Calculated properties

At the PET-OMAD-S (machine-learned potential) level, zinc thioindate (ZnIn2S4) in I-4 shows a bulk modulus of 35 GPa. According to PBEsol, InGaN2 in Cm (-0.5% uniaxial strain parallel to [010]) has a longest distance from N to its first shell of neighbours of 2.175 Å and a mean transverse strain of 0.135 %.